Calculated properties

Compound  Method  Remark  Result
isolated Mn adatom at the B-type step (triangular microfacet) on Ag(111)  transition-state theory on RPBE with r2SCAN+rVV10's prefactor  the same calculation in r2SCAN+rVV10 missed its lab check on barriers; only a scale, as the barrier is under 3 kT  terrace diffusion hop rate per path at 25 °C 4.7e+11 s⁻¹; terrace diffusion hop rate per path at 100 °C 6.1e+11 s⁻¹; terrace diffusion hop rate per path at 250 °C 8.1e+11 s⁻¹; terrace diffusion hop rate per path at 400 °C 9.5e+11 s⁻¹
isolated Co adatom at the B-type step (triangular microfacet) on Pd(111)  transition-state theory on PBEsol  the same calculation in r2SCAN+rVV10 missed its lab check on barriers; the adatom is metastable, as it's lower once it enters or rearranges the surface; only a scale, as the barrier is under 3 kT  terrace diffusion hop rate per path at 400 °C 1.8e+11 s⁻¹
a single Sb adatom at a B step (with a triangular microfacet) of Hf(0001)  transition-state theory on r2SCAN+rVV10 with PBEsol's prefactor  this method missed its lab check on barriers; the slab's magnetism may be an artefact; only a scale, as the barrier is under 3 kT  terrace diffusion hop rate per path at 100 °C 1e+11 s⁻¹; terrace diffusion hop rate per path at 250 °C 2.3e+11 s⁻¹; terrace diffusion hop rate per path at 400 °C 3.6e+11 s⁻¹
single Sb adatom at a close-packed step on the Al(100) surface  transition-state theory on PBEsol with r2SCAN+rVV10's prefactor  the same calculation in r2SCAN+rVV10 missed its lab check on barriers  terrace diffusion hop rate per path at 25 °C 16 s⁻¹; terrace diffusion hop rate per path at 100 °C 2700 s⁻¹; terrace diffusion hop rate per path at 250 °C 920000 s⁻¹; terrace diffusion hop rate per path at 400 °C 2.3e+07 s⁻¹
isolated Au adatom at the A-type step (square microfacet) of Ru(0001)  transition-state theory on RPBE with PBEsol's prefactor  the same calculation in r2SCAN+rVV10 missed its lab check on barriers  terrace diffusion hop rate per path at 25 °C 2.3e+10 s⁻¹
a single Sb adatom at a close-packed step of Pt(100)  transition-state theory on RPBE with r2SCAN+rVV10's prefactor  the same calculation in r2SCAN+rVV10 missed its lab check on barriers  terrace diffusion hop rate per path at 25 °C 1.3e-06 s⁻¹; terrace diffusion hop rate per path at 100 °C 0.0063 s⁻¹; terrace diffusion hop rate per path at 250 °C 97 s⁻¹; terrace diffusion hop rate per path at 400 °C 20000 s⁻¹
isolated Pd adatom at the A-type step (square microfacet) of Co(0001)  transition-state theory on r2SCAN+rVV10 with RPBE's prefactor  this method missed its lab check on barriers; only a scale, as the barrier is under 3 kT  terrace diffusion hop rate per path at 400 °C 1e+11 s⁻¹
single Ag adatom at a close-packed step on the V(110) surface  transition-state theory on RPBE with PBEsol's prefactor  the same calculation in r2SCAN+rVV10 missed its lab check on barriers; only a scale, as the barrier is under 3 kT  terrace diffusion hop rate per path at 400 °C 6.3e+10 s⁻¹
isolated Sb adatom at the A-type step (square microfacet) of Re(0001)  transition-state theory on RPBE with r2SCAN+rVV10's prefactor  the same calculation in r2SCAN+rVV10 missed its lab check on barriers; only a scale, as the barrier is under 3 kT  terrace diffusion hop rate per path at 25 °C 8.4e+10 s⁻¹; terrace diffusion hop rate per path at 100 °C 1.5e+11 s⁻¹; terrace diffusion hop rate per path at 250 °C 2.7e+11 s⁻¹; terrace diffusion hop rate per path at 400 °C 3.8e+11 s⁻¹
isolated Mn adatom at the B-type step (triangular microfacet) on Ir(111)  transition-state theory on RPBE with r2SCAN+rVV10's prefactor  the same calculation in r2SCAN+rVV10 missed its lab check on barriers; only a scale, as the barrier is under 3 kT  terrace diffusion hop rate per path at 400 °C 1.2e+11 s⁻¹
a single W adatom at a B step (with a triangular microfacet) of Mg(0001)  transition-state theory on RPBE with r2SCAN+rVV10's prefactor  the same calculation in r2SCAN+rVV10 missed its lab check on barriers; the adatom is metastable, as it's lower once it enters or rearranges the surface; functionals disagree on its spin; only a scale, as the barrier is under 3 kT  terrace diffusion hop rate per path at 25 °C 5.8e+10 s⁻¹; terrace diffusion hop rate per path at 100 °C 1.1e+11 s⁻¹; terrace diffusion hop rate per path at 250 °C 2.1e+11 s⁻¹; terrace diffusion hop rate per path at 400 °C 3.1e+11 s⁻¹
a single Ti adatom at a close-packed step of Rh(100)  transition-state theory on r2SCAN+rVV10 with PBEsol's prefactor  this method missed its lab check on barriers; the program warned about an electronic state; the slab's magnetism may be an artefact  terrace diffusion hop rate per path at 25 °C 0.59 s⁻¹; terrace diffusion hop rate per path at 100 °C 210 s⁻¹; terrace diffusion hop rate per path at 250 °C 160000 s⁻¹; terrace diffusion hop rate per path at 400 °C 6.5e+06 s⁻¹
single Mg adatom at a close-packed step on the Ta(110) surface  transition-state theory on r2SCAN+rVV10 with PBEsol's prefactor  this method missed its lab check on barriers; the program warned about an electronic state; the slab's magnetism may be an artefact; only a scale, as the barrier is under 3 kT  terrace diffusion hop rate per path at 250 °C 1.4e+11 s⁻¹; terrace diffusion hop rate per path at 400 °C 2.5e+11 s⁻¹